Simulation summary

Formula; Symmetry; System; experiment; Theory; Remark; Result
beryllium selenide (BeSe); P42/mnm; -; -; r²SCAN+D3(BJ); -; static relative permittivity 7
Ga2InAs3; P3m1; -; -; DFT (PBEsol); -; "lowest optical phonon frequency at Γ (imaginary shown as negative) 42.96 1/cm; κl,avg (300 K) 17.10 W m-1 K-1; phonon thermal conductivity perpendicular to the c-axis at room temperature 18.26 W m-1 K-1; κL along the c axis at room temperature 14.78 W m-1 K-1; lattice thermal conductivity (κxx + κyy + κzz)/3 at room temperature with one isotope per element 17.25 W m-1 K-1"
ZrTaZn4; F-43m; -; -; SCAN+rVV10; doubtful: it includes the strain energy of another functional's geometry; formation energy -0.2 eV atom⁻¹
chalcopyrite magnesium germanium diphosphide; -; +2.4% uniaxial strain along [001]; unstrained MgGeP2 (sphalerite, F-43m): band gap 2.0 eV; hybrid DFT (HSE06); -; calculated energy gap 2.3 eV
Mg3ZnN; Pm-3m; -; -; DFT (PBEsol); -; "electronic DOS in a window of about ±0.2 eV centered on the Fermi energy 0.328 states/eV per atom; Hill shear modulus 52.11 GPa; polycrystalline Young's modulus (Hill) 126.8 GPa; c11 132.8 GPa; c12 45.73 GPa; c44 58.75 GPa"
AgYZn4; P6/mmm; -; -; DFT (r2SCAN); -; formation energy -0.3 eV atom⁻¹
elpasolite K2NaCuF6; -; -; -; DFT (PBEsol); -; formation energy -2.3 eV atom⁻¹
CsYIn2I4Br2; P1; -; -; DFT (r2SCAN); without LO-TO splitting; top zone-centre optical mode 176 1/cm
SrZn2SiAs; I4mm; -; -; PET-OMAD-S (machine-learned potential); -; V/N 20 Å³/atom
TlAlPAs; R3m; -; -; MS1; -; formation energy -0.2 eV atom⁻¹
LiBSnO4; I-4; -; -; hybrid DFT (HSE06); -; calculated energy gap 4.7 eV
In2BiPO8; Immm; -; -; MACE-MPA-0+D3(BJ) (machine-learned potential); -; ω_max(Γ) of the simulation cell 735.4 1/cm
TaV2MoS6; R3; at 5 GPa; -; TASK; -; electronic DOS in a window of about ±0.2 eV centered on the Fermi energy 0.692 states/eV per atom
Cs2NaLiMn2Te4; C222; -; -; LC-ωPBE; not the ground state; V/N 34 Å³/atom
Ti2MoAu; P4/mmm; -; -; DFT (r2SCAN); -; "in-plane ρ0 × λ (⊥ c) 9.818 10⁻¹⁶ Ω m²; ρ0λ along c 12.28 10⁻¹⁶ Ω m²"
Ge2SeTe; I-42d; -; -; WC; -; calculated energy gap 0.0 eV
MgScCu4; F-43m; -; -; DFT-LDA; -; V/N 14 Å³/atom
CaLa2Zn; P4/mmm; -; -; WC; doubtful; Fermi-surface average of vF 2.469 10⁵ m/s
V3PdCu; I4mm; -; -; r²SCAN+SOC; -; formation energy -0.1 eV atom⁻¹
BaCaIrAgN; Imma; -0.5% biaxial strain in the (001) plane; -; r²SCAN+SOC; -; calculated energy gap 0.0 eV
GaAl2P3; P3m1; -3.6% biaxial strain in the (0001) plane, other dimensions held; -; hybrid DFT (HSE06); -; calculated minimum direct band gap 3.388 eV
α-VIr; -; -1.5% uniaxial strain along [100]; -; DFT-LDA; -; lowest optical phonon frequency at Γ (imaginary shown as negative) 126.2 1/cm
NaRhTe2; P-3m1; -; -; LAK; -; directionally averaged hole effective mass (harmonic mean) 0.615 mₑ
FeSi; Pm-3m; at 12 GPa; -; DFT (r2SCAN); -; V/N 10 Å³/atom